a shorted capacitor of wurtzite Al0.67Sc0.33N (0001) between Re(0001) electrodes (8 cation planes thick, ordered alloy with zigzag chains of the rarer cation, hcp Re strained to fit the film, abrupt single-domain model, at the interface that the polarization points away from) was studied in r2SCAN+rVV10 (remark: not checked against measurements), where its number of contacts from film N to electrode Re, normalized by interface area equals 21.7 per nm², its minimum distance between N in the film and Re in the electrode equals 2.28 angstrom, its average contact length d_avg from nitrogen in the film to rhenium in the electrode equals 2.34 angstrom, its number of contacts from film Al to electrode Re, normalized by interface area equals 14.5 per nm², its minimum distance between Al in the film and Re in the electrode equals 2.63 angstrom and its average contact length d_avg from aluminum in the film to rhenium in the electrode equals 2.90 angstrom.
Within r2SCAN on r2SCAN+rVV10 geometries, a surface Ir atom (bonded to H and 9 Ir; level with the adsorbate-free surface's top heavy atom; one of 4 alike) beside reacted H2S (split into S (on Ir) and 2 × H (on Ir)) on bare Ir(111) (coverage 0.98 per nm²) (remark: other products may be lower) is found to have a ground-state Bader charge of Ir of -0.03 e and a q_Bader(Ir) with the core hole (hole charge included) of -0.18 e.
polar Pca2₁ ZrO2 with cation-site Sc and anion-site F fractions of 6.25% and 3.12% respectively (stress-free, one quasi-random Zr30Sc2O62F2 cell) was studied in r2SCAN+rVV10, where its average Bader charge of Sc equals 2.14 e, its average Bader charge of Zr equals 2.69 e, its average Bader charge of O equals -1.34 e and its average Bader charge of F equals -0.82 e.
Within r2SCAN ΔSCF on HSE06 geometries, an O atom (bonded to 3 Zn at 1.96 to 2.09 Å and 1 Hf at 2.21 Å; 1.5 Å into the amorphous InGaZn4O7 from the interface) in a stack of non-crystalline HfO2 layer over a non-crystalline InGaZn4O7 underlayer (remark: atoms' shifts narrowly missed their lab check; one small model of the interface) is found to have a ΔE_B(O 1s) referenced to the average line position inside the a-InGaZn4O7 layer of -0.63 eV.
Within r2SCAN-D4//ωB97X-D3(BJ), the reactant complex of the gas-phase reaction MoH2Cp2 + SiH3OH → MoH(OSiH3)Cp2 + H2 (singlet; second reactant: a molecular model of a lone silanol, in its smallest model; surface modeled: silica) (remark: not checked against measurements) is found to have a H − H(separated reactants) at 298 K of -35.2 kJ mol⁻¹.
Within rev-vdW-DF2, SiH3 on acac-precovered Rh(111) (1.9 acac/nm²) (1.57 nm² cell, acac: acetylacetonate) (remark: this method missed its lab check on clean surfaces; an adsorbed state may be short-lived) is found to have a formation energy relative to SiH4(g) and H2(g) of -1.96 eV.
Si substituting for Ga at an intrinsic stacking fault (ISF) on (111) in gallium phosphide (GaP) [F-43m, no. 216] (charge +1) was studied in HSE06 on r2SCAN geometries (VASP) (remark: not checked against measurements; uncertain by about 0.005 eV from the potential step across the fault), where its dopant segregation energy at the site closest to the fault plane, taken from the side of the polar fault with the lower dopant energy, negative values meaning segregation is favored equals 0.006 eV and its dopant segregation energy at the most favorable site near the fault, taken from the side of the polar fault with the lower dopant energy, negative values meaning segregation is favored equals -0.012 eV.
the Cd + Tl system (two neutral atoms in free space) (lowest electronic state found, relative to the separate atoms) was studied in scalar-relativistic CCSD(T) (remark: not checked against measurements; lacks spin-orbit coupling, which matters here), where its energy relative to the separated atoms at R = 1.2 Å equals 144.6 eV, its energy relative to the separated atoms at R = 1.3 Å equals 94.62 eV, its energy relative to the separated atoms at R = 1.4 Å equals 62.06 eV, its energy relative to the separated atoms at R = 1.5 Å equals 40.96 eV, its energy relative to the separated atoms at R = 1.6 Å equals 27.00 eV and its energy relative to the separated atoms at R = 1.8 Å equals 11.68 eV.
Within DD-r2SCAN, Ru_Ge in germanium (Ge) (net spin 0 μB at charge 0 and 1 μB at charge -1) (remark: one charge would lose its carrier to a band; such values missed their lab check) is found to have a 0 K emission peak width (FWHM) for capture of a VBM hole by the -1 charge state of 0.08 eV.
Within r²SCAN, an In atom (neighbours O at 2.03, 2.11, 2.11, 2.21 and 2.23 Å; nearest metal Ga at 2.97 Å; 4.57 Å from the defect) at an O vacancy (charge +1; the missing O was bonded to 2 In and 2 Ga; nearest metals In at 1.8 Å, Ga at 2.0 Å, In at 2.3 Å, Ga at 2.8 Å and Ga at 3.4 Å) in indium gallium oxide (amorphous, 2 In per 1 Ga) (remark: not checked against measurements; a learned potential made the glass; it may ionize in a larger cell; this method's Ga and In couplings were 30 to 70% too small in two measured radicals; the isotropic part lacks core polarization; this form is never the stable one in HSE06) is found to have an isotropic hyperfine interaction with the indium-115 nucleus of 135 MHz, a ¹¹⁵In hyperfine coupling tensor principal component (smallest in magnitude) of 132 MHz, a ¹¹⁵In A-tensor principal value (middle by absolute value) of 133 MHz and a ¹¹⁵In hyperfine interaction along the principal axis of strongest coupling of 140 MHz.
Within r2SCAN-D4/SMD//B3LYP-D4 with no outer waters and a literature proton hydration energy, the aqueous equilibrium [RuO(H2O)5]²⁺ ⇌ [Ru(OH)3(H2O)3]⁺ + H⁺ (remark: the same calculation in ωB97M-V/SMD missed its lab check; the method's mean absolute error on like measurements is 4.0 log units) is found to have a pK_a at 25 °C of -5.8.
The H_i-Be_Ga complex in gallium arsenide (GaAs) (charge 0, C3v symmetry, atom: the defect's H, with 1 As and 1 Be as neighbours) was studied in r²SCAN, where its As-H-Be angle equals 179 deg.
the gas-phase reaction MgCp(CF3) → MgCp + CF3 was studied in a collision-limit estimate on CCSD(T)//PBE0-D3(BJ) (remark: not checked against measurements), where its common logarithm of an upper bound on the high-pressure-limit rate constant in s⁻¹ at 200 °C equals -14.5, its common logarithm of an upper bound on the high-pressure-limit rate constant in s⁻¹ at 300 °C equals -8.9 and its common logarithm of an upper bound on the high-pressure-limit rate constant in s⁻¹ at 400 °C equals -4.9.
A Ga atom (bonded to 4 O; 3.67 Å from the defect) at interstitial H (charge +1; as a hydroxyl; nearest metals Zn at 2.4 Å, In at 2.6 Å, In at 2.7 Å, Ga at 2.9 Å and In at 3.4 Å) in amorphous InGaZnO4 of low density (5.53 g/cm³) was studied in r²SCAN (remark: such values missed their lab check; a learned potential made the glass; includes a lasting rearrangement of the glass), where its ⁷¹Ga NMR quadrupolar coupling parameter C_Q equals 10.6 MHz and its asymmetry η_Q of the quadrupole coupling tensor equals 0.48.
Within r2SCAN+rVV10, bis(ethylcyclopentadienyl)ruthenium adsorbed on a full inhibitor layer of aniline (bound by aniline + OH* → C6H6N* + H2O; 4.5 per nm²) on a-Al2O3 (7.2 OH/nm²) (1.11 nm² cell) (remark: not checked against measurements; one patch of a glass that a learned potential made; the slab has a lower form) is found to have a molecular adsorption energy (negative if bound) of -0.69 eV.
One Ar atom in H-free a-SiO_xC_y with 9 at.% C (cell composition Si42C10O64) (at one cell's bottleneck, in a ring of 10 Si, 1 C and 9 O atoms, centred 2.33 Å from the nearest atom of the undisturbed glass, closest contact Ar to O 2.57 Å, at the transition state) was studied in r2SCAN+rVV10 (remark: the glass is a bond-switching model), where its highest harmonic frequency from the guest-only partial Hessian equals 270 cm⁻¹ and its 2nd highest harmonic frequency of the guest (host atoms fixed) equals 110 cm⁻¹.
Within ωB97M-V//ωB97X-D3(BJ), the H-loss channel forming SO2(OH)⁻ in DEA to gaseous SO(OH)2 (parent molecule: sulfurous acid) (remark: not checked against measurements) is found to have a thermodynamic threshold energy at 0 K of 0.53 eV.
the gas-phase dissociation SnH3(OMe) → SnH3 + OCH3 was studied in CCSD(T)//ωB97X-D3(BJ) (remark: not checked against measurements), where its bond cleavage energy at 0 K equals 3.36 eV.
Within optB88-vdW//r2SCAN+rVV10, a full inhibitor layer of pinacolborane (bound by HBpin → BC6H12O2* + ½ H2) on bare tungsten(110) (1.48 nm² cell, 2.7 molecules per nm²) (remark: r2SCAN+rVV10 missed its lab check on layers' densities and losses; this form may be reached only by further steps) is found to have an average ΔE of reaction per molecule of -1.54 eV and a reaction energy for refilling the vacancy left by the most weakly bound molecule of -1.19 eV.
A freestanding nanowire (growth direction [010], diameter 1.28 nm) of nickel monosilicide (NiSi) [Pnma, no. 62] (36 atoms per repeat, as Ni18Si18, 300 K, current along the wire, by projection on atomic spheres) was studied in r²SCAN, where its fraction of the ballistic conductance carried by undercoordinated atoms equals 67.0 %.
Within transition-state theory with Eckart tunneling on r2SCAN-D4//ωB97X-D3(BJ), the gas-phase proton-transfer reaction SiH3N(CH3)2 + HCl → SiH3Cl + HN(CH3)2 (remark: the same calculation in ωB97M-V missed its lab check on rates; overstated, as the saddle lies below the reactants) is found to have a log10 of the high-pressure-limit rate constant (cm³ molecule⁻¹ s⁻¹) at 100 °C of -10.0, a log10 of the high-pressure-limit rate constant (cm³ molecule⁻¹ s⁻¹) at 200 °C of -10.7, a log10 of the high-pressure-limit rate constant (cm³ molecule⁻¹ s⁻¹) at 300 °C of -11.2 and a log10 of the high-pressure-limit rate constant (cm³ molecule⁻¹ s⁻¹) at 400 °C of -11.6.
the O-loss channel forming PCl3⁻ in DEA to gaseous POCl3 was studied in B2GP-PLYP-D3(BJ)//ωB97X-D3(BJ) (remark: not checked against measurements), where its thermodynamic threshold energy at 0 K equals 3.87 eV.
Within scalar-relativistic MP2, an isolated pair of neutral Br and Te atoms (lowest electronic state found, relative to the separate atoms) (remark: not checked against measurements) is found to have an energy relative to the separated atoms at R = 0.35 Å of 7318.8 eV, an energy relative to the separated atoms at R = 0.4 Å of 5123.2 eV, an energy relative to the separated atoms at R = 0.8 Å of 555.0 eV, an energy relative to the separated atoms at R = 0.9 Å of 342.7 eV, an energy relative to the separated atoms at R = 1 Å of 219.1 eV and an energy relative to the separated atoms at R = 1.1 Å of 144.6 eV.
Within HSE06 on r2SCAN geometries, an O atom (bonded to 2 In and 1 Ga; 3.06 Å from the defect) at interstitial H (charge -1; as a hydroxyl; nearest metals Ga at 2.4 Å, In at 2.6 Å, In at 2.7 Å, Ga at 2.8 Å and Ga at 2.9 Å) in amorphous In-Ga oxide (In:Ga = 1:1) (remark: such values missed their lab check; a learned potential made the glass; the structure isn't a minimum in HSE06; metals trap two of the electrons, and in HSE06 such forms are almost never as stable as charge +1; includes a lasting rearrangement of the glass) is found to have an oxygen-17 quadrupolar coupling C_Q of 5.30 MHz.
Within r2SCAN+rVV10, CoCp(CO)2 adsorbed on bare RuAl(110) (coverage 1.00 per nm², intact) is found to have a shortest adsorbate–surface Co–Al distance of 2.54 angstrom, a shortest adsorbate–surface C–Ru distance of 1.97 angstrom, a shortest adsorbate–surface C–Al distance of 2.26 angstrom, a shortest adsorbate–surface O–Ru distance of 2.25 angstrom, a largest Δr(Co–C) upon adsorption of 0.272 angstrom and a largest Δr(C–O) upon adsorption of 0.089 angstrom.
the P + K system (two neutral atoms in free space) (lowest electronic state found, head-on collision, by centre-of-mass energy) was studied in scalar-relativistic LDA (remark: not checked against measurements), where its apsis of the collision at 1000 eV equals 0.436 angstrom and its apsis of the collision at 3000 eV equals 0.2755 angstrom.
Within RPBE on PBEsol geometries, N interstitial at the 60° 1/2⟨110⟩ dislocation in copper (Cu) [Fm-3m, no. 225] (Burgers vector 1/2⟨110⟩, line along ⟨110⟩, glide plane (111), one defect per 7.6 Å of line) (remark: the same calculation in r2SCAN missed its lab check) is found to have a binding energy to the dislocation (positive = attractive) of 0.37 eV.
Within HSE06, monoclinic HfO2, space group P21/c, with Sn substituted on 12.5% of the cation sublattice (stress-free, one quasi-random Hf28Sn4O64 cell) (remark: not checked against measurements) is found to have a mean high-frequency relative permittivity of 4.25.
cyclo[C(CH2CH3)(SiI3)CHCHCHCH] adsorbed on Si-terminated IrSi(011) (axes b < a < c) was studied in optB88-vdW//rev-vdW-DF2 (remark: the same calculation in rev-vdW-DF2 missed its lab check), where its E_ads (negative if bound) equals -1.87 eV and its formation energy w.r.t. CH4(g) + SiH4(g) + HI(g) + H2(g) equals 3.02 eV.
Within ωB97M-V/SMD//B3LYP-D4, the aqueous cleavage of the Si-O bond of SiF3-OSi(OH)3 (a cluster model of SiO2) by NH2OH (by its O) (3 further explicit waters, etchant at 1 mol/L, associative path) (remark: this method missed its lab check) is found to have a Gibbs free energy of the reactant complex relative to the separated reactants at 25 °C of 11.8 kJ mol⁻¹, a relative Gibbs energy of TS1 (Si-O bond forming and H transfer, 25 °C, separated reactants taken as zero) of 18.3 kJ mol⁻¹, a ΔG for forming the first intermediate, an adduct, from the separate reactants at 25 °C of -23.0 kJ mol⁻¹, a Gibbs free energy of TS2 (Si–O bond formation) relative to the separated reactants at 25 °C of -0.3 kJ mol⁻¹, a free energy of intermediate 2 (an adduct) with respect to the isolated reactants at 25 °C of -18.5 kJ mol⁻¹ and a Gibbs energy ΔG at 25 °C of the third TS referenced to the separated reactants (Si–O bond rupture accompanied by 2 hydrogen transfers) of 19.4 kJ mol⁻¹.
Within rev-vdW-DF2, an adlayer of atomic Ti on Si/Ti-terminated C54-TiSi2(131) (axes a < b < c) (1.11 nm² cell) (remark: not checked against measurements) is found to have an E_form per adsorbate (mean, 0.9 nm⁻², μ_Ti = bulk Ti) of 0.28 eV.
the gas-phase dissociative ionization e⁻ + Hf(MeCp)Me(OMe) → HfMe(OMe)⁺ + MeCp + 2 e⁻ was studied in B2GP-PLYP-D3(BJ)//ωB97X-D3(BJ) (remark: not checked against measurements), where its thermodynamic threshold energy at 0 K equals 10.65 eV.